Simulation summary

According to r²SCAN, hexagonal intermetallic CaPd<sub>2</sub>Cu<sub>3</sub> (P6/mmm) has a bulk modulus of 116 GPa.
According to r2SCAN+rVV10, triclinic C<sub>8</sub>H<sub>14</sub>F<sub>2</sub>O<sub>5</sub> (P-1) has a bulk modulus of 16 GPa.
At the r2SCAN+U level, h-LuFeO<sub>3</sub> (P6<sub>3</sub>cm) shows a bulk modulus of 179 GPa.
According to r²SCAN, orthorhombic platinum germanide PtGe<sub>4</sub> (Ccce) has a bulk modulus of 96 GPa.
According to r²SCAN, tetragonal intermetallic LaAg<sub>8</sub>Al<sub>4</sub> (I4/mmm) has a bulk modulus of 97 GPa.
According to r²SCAN, Sc2As (P4/nmm) has a bulk modulus of 89 GPa.
At the r2SCAN+U level, Na2CoU2(C2O4)6·4H2O (P-1) shows a bulk modulus of 42 GPa.
At the r²SCAN level, monoclinic TiMnFe<sub>2</sub>Ir<sub>2</sub>Al<sub>2</sub> (C2) shows a bulk modulus of 165 GPa.